{"formula": "LiBa₂AgSb₂", "sg": "P-6m2", "xc": "mTASK", "hole mass (harmonic mean over directions) [m_e]": 0.146}
{"formula": "Ta₃TiVN₅", "sg": "P3m1", "xc": "MACE-MPA-0 (machine-learned potential)", "energy of formation [eV per atom]": -1.11}